First-principles data

Compound; Case; Theory; Remark; Result
low-density a-InGaZnO4 model with ρ = 5.24 g·cm⁻³; "O atom (bonded to 1 In and 2 Zn; 3.61 Å from the defect) at an O vacancy (charge +2; the missing O was bonded to 1 Ga and 3 Zn; nearest metals Zn at 1.8 Å, Ga at 2.0 Å, Zn at 2.8 Å, Zn at 2.8 Å and In at 3.5 Å)"; HSE06 on r2SCAN geometries; "such values missed their lab check; a learned potential made the glass; includes a lasting rearrangement of the glass"; electric quadrupole coupling constant C_Q of the O-17 nucleus 3.55 MHz
amorphous multicomponent oxide with In, Ga and Zn cations in a mole ratio of 3:1:2; "O atom (bonded to 2 In and 1 Ga; to 3 In and 1 Ga without the defect; 3.64 Å from the defect) at an O vacancy (charge 0; the missing O was bonded to 3 In; nearest metals In at 1.3 Å, In at 1.9 Å, In at 2.6 Å, In at 3.6 Å and Zn at 3.8 Å)"; HSE06 on r2SCAN geometries; "such values missed their lab check; a learned potential made the glass"; electric quadrupole coupling constant C_Q of the O-17 nucleus 3.91 MHz
amorphous In-Ga-Zn oxide (In:Ga:Zn = 1:1:4); "O atom (bonded to 2 Ga and 1 Zn; to 2 Ga and 2 Zn without the defect; 3.69 Å from the defect) at an O vacancy (charge +2; the missing O was bonded to 1 In, 1 Ga and 2 Zn; nearest metals Ga at 2.0 Å, Zn at 2.1 Å, Zn at 2.6 Å, In at 2.7 Å and Zn at 3.2 Å)"; HSE06 on r2SCAN geometries; "such values missed their lab check; a learned potential made the glass; includes a lasting rearrangement of the glass"; electric quadrupole coupling constant C_Q of the O-17 nucleus 5.04 MHz
a-In-Ga-O (cation ratio In:Ga = 3:1); "O atom (bonded to 3 In and 1 Ga; 3.02 Å from the defect) at an O vacancy (charge 0; the missing O was bonded to 3 In and 1 Ga; nearest metals In at 1.9 Å, In at 2.2 Å, In at 2.5 Å, Ga at 3.1 Å and Ga at 3.5 Å)"; r2SCAN; "such values missed their lab check; a learned potential made the glass; it may ionize in a larger cell; includes a lasting rearrangement of the glass"; "electric quadrupole coupling constant C_Q of the O-17 nucleus -2.86 MHz; asymmetry parameter η of the electric field gradient tensor 0.75"
a-In-Zn-O (cation ratio In:Zn = 1:3); O atom (bonded to 1 In and 3 Zn at 1.91 to 2.11 Å), defect-free, quenched sample 4; HSE06 on r2SCAN geometries; "such values missed their lab check; a learned potential made the glass"; electric quadrupole coupling constant C_Q of the O-17 nucleus -1.24 MHz
amorphous multicomponent oxide with In, Ga and Zn cations in a mole ratio of 1:3:2; "O atom (bonded to 2 Ga and 1 Zn; 3.62 Å from the defect) at interstitial H (charge +1; as a hydroxyl; nearest metals Zn at 2.4 Å, Zn at 2.5 Å, Ga at 2.6 Å, Zn at 2.7 Å and In at 2.7 Å)"; LAK on r2SCAN geometries; "such values missed their lab check; a learned potential made the glass; the sign means little, as η is near 1"; electric quadrupole coupling constant C_Q of the O-17 nucleus -2.34 MHz
amorphous Ga-Zn oxide (Ga:Zn = 2:1); O atom (bonded to 1 Ga and 2 Zn at 1.81 to 1.94 Å), defect-free, quenched sample 1; LAK on r2SCAN geometries; "such values missed their lab check; a learned potential made the glass"; electric quadrupole coupling constant C_Q of the O-17 nucleus 4.75 MHz
amorphous multicomponent oxide with In, Ga and Zn cations in a mole ratio of 1:3:6; "O atom (bonded to 1 In, 1 Ga and 2 Zn; 2.61 Å from the defect) at an O vacancy holding two H (charge 0; as two H on metals; the missing O was bonded to 1 In, 1 Ga and 1 Zn; nearest metals Ga at 2.2 Å, Zn at 2.2 Å, In at 2.3 Å, Zn at 3.3 Å and Zn at 3.5 Å)"; HSE06 on r2SCAN geometries; "such values missed their lab check; a learned potential made the glass"; electric quadrupole coupling constant C_Q of the O-17 nucleus 2.97 MHz
amorphous multicomponent oxide with In, Ga and Zn cations in a mole ratio of 1:2:1; O atom (bonded to 1 Ga and 3 Zn at 1.93 to 2.02 Å), defect-free, quenched sample 4; r2SCAN with semicore states; "such values missed their lab check; a learned potential made the glass"; electric quadrupole coupling constant C_Q of the O-17 nucleus 1.44 MHz
amorphous multicomponent oxide with In, Ga and Zn cations in a mole ratio of 1:1:2; O atom (bonded to 2 In and 2 Zn at 1.96 to 2.15 Å), defect-free, quenched sample 6; r2SCAN; "such values missed their lab check; a learned potential made the glass"; "electric quadrupole coupling constant C_Q of the O-17 nucleus -1.41 MHz; asymmetry parameter η of the electric field gradient tensor 0.89"
amorphous In-Ga-Zn oxide (In:Ga:Zn = 4:1:1); O atom (bonded to 2 In and 1 Ga at 1.83 to 2.17 Å), defect-free, quenched sample 4; r2SCAN with semicore states; "such values missed their lab check; a learned potential made the glass"; electric quadrupole coupling constant C_Q of the O-17 nucleus 4.78 MHz
a-In-Ga-O (cation ratio In:Ga = 1:1); "O atom (bonded to 1 In and 2 Ga; 3.42 Å from the defect) at an O vacancy (charge +2; the missing O was bonded to 3 In and 1 Ga; nearest metals Ga at 2.0 Å, In at 2.3 Å, In at 2.5 Å, In at 2.7 Å and In at 3.3 Å)"; HSE06 on r2SCAN geometries; "such values missed their lab check; a learned potential made the glass"; electric quadrupole coupling constant C_Q of the O-17 nucleus 5.56 MHz
amorphous multicomponent oxide with In, Ga and Zn cations in a mole ratio of 10:1:1; "O atom (of a hydroxyl; neighbours Zn at 2.16 Å (which has 4 O), In at 2.31 Å (6 O), In at 2.34 Å (6 O); H at 0.980 Å; 0.98 Å from the defect) at interstitial H (charge -1; as a hydroxyl; nearest metals Zn at 2.5 Å, In at 2.6 Å, In at 2.6 Å, In at 3.0 Å and In at 3.3 Å)"; LAK on r2SCAN geometries; "such values missed their lab check; a learned potential made the glass; it may ionize in a larger cell; metals trap two of the electrons, and in HSE06 such forms are almost never as stable as charge +1"; "electric quadrupole coupling constant C_Q of the O-17 nucleus -5.98 MHz; asymmetry parameter η of the electric field gradient tensor 0.72"
amorphous In-Zn oxide (In:Zn = 1:1); "O atom (bonded to 2 In and 2 Zn; 2.47 Å from the defect) (the lower in coupling of 2 such) at interstitial H (charge -1; as H on metal; nearest metals Zn at 1.7 Å, Zn at 1.8 Å, In at 2.8 Å, Zn at 2.9 Å and Zn at 3.1 Å)"; r2SCAN; "such values missed their lab check; a learned potential made the glass; usually not the lowest form at this charge"; "electric quadrupole coupling constant C_Q of the O-17 nucleus 1.48 MHz; asymmetry parameter η of the electric field gradient tensor 0.80"
amorphous multicomponent oxide with In, Ga and Zn cations in a mole ratio of 2:1:2; "O atom (bonded to 3 In and 1 Zn; 2.68 Å from the defect) at interstitial H (charge -1; as H on metal; nearest metals In at 1.9 Å, In at 2.0 Å, Zn at 3.1 Å, Zn at 3.2 Å and In at 3.3 Å)"; r2SCAN; "such values missed their lab check; a learned potential made the glass; the structure isn't a minimum in HSE06; usually not the lowest form at this charge"; "electric quadrupole coupling constant C_Q of the O-17 nucleus 3.91 MHz; asymmetry parameter η of the electric field gradient tensor 0.10"
amorphous In2O3; "O atom (bonded to 4 In; 3.67 Å from the defect) at an O vacancy (charge +2; the missing O was bonded to 4 In; nearest metals In at 2.1 Å, In at 2.2 Å, In at 2.9 Å, In at 3.0 Å and In at 3.9 Å)"; r2SCAN; "such values missed their lab check; a learned potential made the glass"; "electric quadrupole coupling constant C_Q of the O-17 nucleus 3.55 MHz; asymmetry parameter η of the electric field gradient tensor 0.70"